DFT results

| Compound | Space group | Method | Result | expt. |
|---|---|---|---|---|
| AuCu3-type Pd3Y | - | r²SCAN | net moment 0.00 μB per atom | - |
| S4Tl3V | I-43m | HSE | computed band gap 2.73 eV | optical gap = 1.8 eV (optical transmittance edge) |
| Cu2HgI4 | I-4 | r²SCAN with spin-orbit coupling | linear coefficient of the valence edge's spin splitting in r2SCAN 0.08 eV Å; valley splitting of the valence edge in r2SCAN 0.000 meV | - |
| Al5Hf | Cmmm | r²SCAN | net moment 0.00 μB per atom | - |
| AsAuSr2 | Fm-3m | HSE | computed least direct gap 1.11 eV | - |
| 1T-TiSe2 | P-3m1 | r²SCAN | share of sunlight that a flat surface absorbs 57 %; plasmonic quality −ε1/ε2 at 633 nm 0.20; reflectance at 633 nm 50 %; transmittance of daylight through a film 10 nm thick 54 % | - |
| AgFeSe2 | Pmc21 | r²SCAN, averaged at 300 K | mean hole mass 0.94 mₑ | - |
| SbTa2Ti3 | P-3m1 | r²SCAN | volume 17.8 Å³ per atom | - |
| KTeSe | C2/c | r²SCAN+rVV10 | computed band gap 0.74 eV | - |
| ZrNiIr2 | P4/mmm | r²SCAN | density 15.08 g/cm³; energy above competing phases 19 meV/atom; cohesive energy 6.81 eV/atom; states at Fermi level 0.70 per eV per atom | - |
| BrGaSe | Pnnm | derived from a calculation of effective masses (r²SCAN on HSE06+D3's structure, without spin-orbit coupling) | mean electron mass within the layers in r2SCAN 0.25 mₑ | - |
| 1T-Se2Sn | - | r²SCAN with spin-orbit coupling | inversion energy by r2SCAN (negative if inverted) 1.50 eV | - |